Simulation summary

[ωB97M-V//ωB97X-D3(BJ)] gas-phase dissociative ionization e⁻ + As(NEt2)2(OH) → As(NEt2)2⁺ + OH + 2 e⁻ (remark: not checked against measurements): thermochemical threshold Eth(0 K) = 9.30 eV
[rev-vdW-DF2] H2 adsorbed on the Cl-precovered (8.6 nm⁻²), Al/Sc-terminated Al3Sc(111) surface, supercell area of 1.16 nm²: net atoms-in-molecules (AIM) charge of the adsorbate = 0.00 e, work function change upon adsorption, ΔΦ = 0.00 eV, highest harmonic wavenumber of the adsorbate = 4288 cm-1
[harmonic transition-state theory on optB88-vdW//rev-vdW-DF2] reaction AlH3(N(CH3)3)* → AlH3* + N(CH3)3* on Al/Rh-terminated RhAl(110) precovered with 15.8 Al per nm², supercell area of 1.01 nm² (remark: the same calculation in rev-vdW-DF2 missed its lab check on clean surfaces' barriers; the barrier may be too high, as the path starts above the reactants' lowest state; the surface itself rearranges; may be too fast, as any rise to the separated fragments isn't counted): log10 of the reaction probability per gas-surface collision at 300 °C = 0.0
[r2SCAN+rVV10] otherwise H-covered Si(110), band of the antisymmetric Si-H stretch of SiH3 bonded to Ge (one mode per cell) at the reacting site after the step Si2H6(g) → SiH3* + SiH3* (at two bonded surface atoms (bare Si and bare Ge)), 1.3 nm² cell (remark: the product may have lower forms): average bond length for the stretching mode = 1.486 angstrom, Cartesian force constant of the bonded pair projected onto the bond axis = 16.6 eV/Å²
[r2SCAN+rVV10] antipolar o-phase of ZrO2 with space group P 2_1/b 2_1/c 2_1/a (Pbca), epitaxially strained to the (101) plane of the polar phase at +2% biaxial strain, in its own lowest-energy orientation (remark: not checked against measurements): shortest axis of the pseudocubic unit cell = 5.063 angstrom, intermediate pseudo-cubic cell parameter = 5.162 angstrom, max(apc, bpc, cpc) = 5.292 angstrom
[r2SCAN + T-matrix and Boltzmann transport] zinc-blende Ge0.5Si0.5, Co_Si center, ordered model, charge q = 0, spin moment 1 μB (remark: this method missed its lab check; leaves out scattering by the defect's spin or reorientation; rough, as its electronic state depends on the k-points; the real, disordered material conducts heat much less well): lattice thermal conductivity at 300 K for a defect concentration of 1 × 10¹⁷ cm⁻³ = 125 W m-1 K-1, κph (T = 300 K, n_def = 1 × 10¹⁸ cm⁻³) = 111 W m-1 K-1, kL (300 K, defect conc. 1e19 cm⁻³) = 74.3 W m-1 K-1, lattice contribution to the thermal conductivity at 300 K with 1 × 10²⁰ defects per cm³ = 30.2 W m-1 K-1
[r²SCAN] phosphorus interstitial in amorphous Ta50N32O18, initial guess: largest voids, structure relaxed, mean across sites (remark: not checked against measurements; a learned potential made the glass; the glass settled further at some sites): solution energy with bulk phosphorus as the reference state = -0.88 eV
[r²SCAN] gallium zinc oxide (amorphous, 2 Ga per 1 Zn), Zn atom (neighbours O at 1.92, 1.96, 1.98 and 2.11 Å; nearest metal Ga at 2.69 Å; 3.39 Å from the defect) at interstitial H (charge +1; as a hydroxyl; nearest metals Ga at 2.5 Å, Zn at 2.6 Å, Ga at 3.2 Å, Zn at 3.3 Å and Ga at 3.3 Å) (remark: such values missed their lab check; a learned potential made the glass; includes a lasting rearrangement of the glass): C_Q(⁶⁷Zn) = 18.7 MHz, electric field gradient asymmetry parameter = 0.70